Simulation summary

## Y4Al3GaO12 [P-1]
HSE06+BSE results
589 nm refractive index with excitonic contributions included: 2.038

## InAl7P2As6 [Pm, No. 6], neutral native phosphorus interstitial (P_i), cell size N_atoms = 32
DFT-LDA results
theoretical energy of the lowest unoccupied state relative to the highest occupied state: 0.000 eV

## Y2BiO2 [I4/mmm], Mg substituting for Y, 1 in 10
r2SCAN meta-GGA results
electronic DOS in a window of about ±0.4 eV centered on the Fermi energy: 0.129 states/eV per atom

## Co4Pd (11-20) [R-3m, No. 166], slab thickness = 7.6 Å
HSE06 hybrid DFT results
remark: doubtful: it includes the strain energy of another functional's geometry
surface energy per unit area: 1.55 J/m^2

## Zr5RuCo4 (110) [P4/mmm, No. 123], slab thickness = 6.7 Å
MACE-MPA-0 (machine-learned potential) results
surface energy per unit area: 1.60 J/m^2

## Ga3Al2P3Sb2 [Cm], As substituting for P (site 2 of 2), 1 in 9
DD-RSH-CAM results
theoretical max. energy gap near E_F: 0.999 eV
theoretical energy of the lowest unoccupied state relative to the highest occupied state: 0.999 eV

## HMnCl3, nanosheet
DFT-LDA results
theoretical max. energy gap near E_F: 1.839 eV
theoretical energy of the lowest unoccupied state relative to the highest occupied state: 1.839 eV

## HgZnSSe [P2221], (110) surface, 16.3 Å film
r2SCAN meta-GGA results
E_vac − E_CBM: 4.57 eV

## LaRhSi2 (100) [P21/m, No. 11], slab thickness = 8.8 Å
HSEsol+SOC results
work function Φ: 2.82 eV

## Sr2AuIn7 [P4mm, No. 99]
BEEF-vdW results
electronic DOS in a window of about ±0.4 eV centered on the Fermi energy: 0.324 states/eV per atom

## Ga5As2Sb3 [Cm], neutral As vacancy (site 2 of 2), 30-atom cell, from the pure elements
PET-OMat-S (machine-learned potential) results
energy of formation: 2.75 eV

## Rb3TaSe3Te [Cmc21, No. 36]
DFT-LDA results
remark: doubtful: it includes the strain energy of another functional's geometry
ΔH_f: -1.07 eV atom⁻¹

## Zr4TiZn (100) [Cmmm, No. 65], slab thickness = 10.8 Å
DFT (PBEsol) results
surface energy per unit area: 1.70 J/m^2

## NiAs-type SnCu, vanadium-on-tin substitution, site fraction 1/16
AM05 results
remark: doubtful: it includes the strain energy of another functional's geometry
substitution energy E_sub: 2.04 eV

## SnPt4S10 [P-1, No. 2], iron-on-platinum substitution (FePt) (site 2 of 2), site fraction 1/8
B3LYP results
theoretical max. energy gap near E_F: 1.461 eV
theoretical energy of the lowest unoccupied state relative to the highest occupied state: 1.461 eV
total spin moment m_s of the cell: 2 μ_B
largest atomic spin magnetic moment: 2.357 μ_B

## In3Ga2Al3As8 [Cm], neutral Al vacancy (site 3 of 3), 48-atom cell, from the pure elements
DFT-LDA results
remark: doubtful: it includes the strain energy of another functional's geometry
energy of formation: 3.25 eV

## Mg2TaN3, slab cut parallel to the (100) plane, approximately 10 Å in thickness, {11-20}-oriented in the parent hexagonal frame, zinc in place of the outermost magnesium
HISS results
theoretical E_g: 4.10 eV

## TlNbOBr4 [C2, No. 5], nanosheet, 2-layer
r2SCAN meta-GGA results
conduction-band effective mass: 0.64 m_e

## MnBiO4, slab cut parallel to the (110) plane, film thickness ~8 Å, plane indexed on the ordered lattice, S replacing the outermost O atoms
r2SCAN meta-GGA results
net magnetic moment μ: 0.33 μB/atom

## In2Al2PSb2As [Cmm2, No. 35]
r2SCAN meta-GGA results
theoretical E_g: 0.61 eV

## Cs8SeCl5Br2 [P2/m], far pair
HSE12s results
theoretical max. energy gap near E_F: 2.624 eV
theoretical energy of the lowest unoccupied state relative to the highest occupied state: 1.614 eV
total spin moment m_s of the cell: 2 μ_B
largest atomic spin magnetic moment: 0.878 μ_B

## Sn3PO4F3 [P1], N substituting for O (1-fold site), 1 in 12
MACE-MPA-0 (machine-learned potential) results
substitution energy E_sub: 4.07 eV

## FePtPd2Ni12 [Pmm2], neutral Pt-on-Ni antisite (site 4 of 8), 32-atom cell, from the pure elements
optPBE-vdW results
remark: doubtful: it includes the strain energy of another functional's geometry
energy of formation: 0.21 eV

## Ta2Nb3Ru [Cmmm]
BEEF-vdW results
electronic DOS in a window of about ±0.4 eV centered on the Fermi energy: 0.789 states/eV per atom

## Li3CeBi2 (10-10) [P-3m1, No. 164], slab thickness = 12.1 Å
HSEsol results
net magnetic moment μ: 0.17 μB/atom

## BaBi3 (311) [Pm-3m, No. 221], slab thickness = 9.1 Å
r2SCAN meta-GGA results
work function Φ: 3.20 eV

## GaAl2As2Sb [Imm2], neutral As vacancy, 30-atom cell, from the pure elements
PET-MAD-S 1.6 (machine-learned potential) results
energy of formation: 4.04 eV

## GaAl2BAs4 [Pmm2], Ge substituting for Ga, 1 in 4
r2SCAN meta-GGA results
substitution energy E_sub: 1.60 eV

## SbNbSe4 [C2/m]
rev-vdW-DF2 results
electronic DOS in a window of about ±0.4 eV centered on the Fermi energy: 0.310 states/eV per atom

## Mg2ScCu [P4mm, No. 99]
rSCAN results
electronic DOS in a window of about ±0.4 eV centered on the Fermi energy: 0.551 states/eV per atom

## Cd3Zn5S4Se4 [P3m1, No. 156], neutral native zinc interstitial (Zn_i), cell size N_atoms = 48
PBEsol0 results
theoretical energy of the lowest unoccupied state relative to the highest occupied state: 1.422 eV

## Ba3MgFe2O9 [P-3m1, No. 164], neutral oxygen vacancy (VO) (next to 2 Fe), cell size N_atoms = 30
r²SCAN+rVV10 results
theoretical max. energy gap near E_F: 0.360 eV
theoretical energy of the lowest unoccupied state relative to the highest occupied state: 0.360 eV